DFT results

| crystal | system | method | remark | mean ΔE_rxn per molecule [eV] | re-adsorption reaction energy of the least strongly bound molecule [eV] |
|---|---|---|---|---|---|
| amorphous SiO2 film surface with an areal OH density of 4.1/nm² | full inhibitor layer of benzoic acid (bound by PhCOOH + OH* → C7H5O2* + H2O), 1.45 nm² cell, 3.4 molecules per nm² | HSE06-D3(BJ)//r²SCAN+rVV10 | r2SCAN+rVV10 missed its lab check on layers' densities and losses; one patch of a glass that a learned potential made; the slab has a lower form | -0.11 | 0.03 |
| TiN(111) capped by 1 ML O in the next-layer N positions, with one in three O bearing H | full inhibitor layer of bis(dimethylamino)dimethylsilane (bound by SiMe2(NMe2)2 + H* → SiC4H12N* + C2H7N), 1.62 nm² cell, 1.8 molecules per nm² | r²SCAN+rVV10 | this method missed its lab check on layers' densities and losses; sensitive to the site; some protons have moved; this layer may not form | -1.24 | -0.67 |
| bare W(110) | full inhibitor layer of pyrrole (bound by pyrrole → C4H4N* + ½ H2), 1.48 nm² cell, 4.7 molecules per nm² | r²SCAN+rVV10 | this method missed its lab check on layers' densities and losses; the full layer is unfavourable at 200 °C and 100 Pa | -1.37 | -0.40 |
| amorphous HfO2 with 6.7 OH per nm² | full inhibitor layer of 1,2-ethanedithiol (bound by ethanedithiol + OH* → C2H5S2* + H2O), 1.19 nm² cell, 3.3 molecules per nm² | HSE06-D3(BJ)//r²SCAN+rVV10 | r2SCAN+rVV10 missed its lab check on layers' densities and losses; one patch of a glass that a learned potential made; the full layer is unfavourable at 200 °C and 100 Pa | -0.48 | -0.06 |
| bare (111) face of copper | full inhibitor layer of 1,3-diisopropylimidazol-2-ylidene (bound by IiPr → IiPr*), 1.48 nm² cell, 1.3 molecules per nm² | r²SCAN+rVV10 | this method missed its lab check on layers' densities and losses | -2.21 | -2.13 |
| amorphous Al2O3 with 7.2 OH per nm² | full inhibitor layer of CF3C2H4SH (bound by CF3C2H4SH + OH* → C3H4SF3* + H2O), 1.11 nm² cell, 2.7 molecules per nm² | rev-vdW-DF2//r²SCAN+rVV10 | r2SCAN+rVV10 missed its lab check on layers' densities and losses; one patch of a glass that a learned potential made; the full layer is unfavourable at 200 °C and 100 Pa; the slab has a lower form | 0.03 | 0.21 |
| amorphous Si3N4 with 4.3 NH2 and 4.3 NH per 100 Å² of surface | full inhibitor layer of methanethiol (bound by MeSH + NH2* → CH3S* + NH3), 1.16 nm² cell, 3.4 molecules per nm² | ωB97M-V//r²SCAN+rVV10 | r2SCAN+rVV10 missed its lab check on layers' densities and losses; one patch of a glass that a learned potential made; the slab has a lower form; this layer may not form | -0.10 | 0.01 |
| Ru(0001) with O adatoms occupying 25% of the hcp hollow sites in a (2×2) array | full inhibitor layer of (dimethylamino)trimethylsilane (bound by SiMe3(NMe2) → SiC3H9* + C2H6N*), 1.76 nm² cell, 1.1 molecules per nm² | RPBE//r²SCAN+rVV10 | r2SCAN+rVV10 missed its lab check on layers' densities and losses | 0.02 | 0.22 |
| bare (110) face of molybdenum | full inhibitor layer of N,N-dimethylaniline (bound by PhNMe2 → C8H10N* + ½ H2), 1.54 nm² cell, 2.0 molecules per nm² | rev-vdW-DF2//r²SCAN+rVV10 | r2SCAN+rVV10 missed its lab check on layers' densities and losses | -2.81 | -2.41 |
| amorphous TiO2 film surface with an areal OH density of 4.1/nm² | full inhibitor layer of butylphosphonic acid (bound by BuPO3H2 + OH* → PC4H10O3* + H2O), 1.46 nm² cell, 3.4 molecules per nm² | ωB97M-V//r²SCAN+rVV10 | r2SCAN+rVV10 missed its lab check on layers' densities and losses; one patch of a glass that a learned potential made | -1.36 | -1.17 |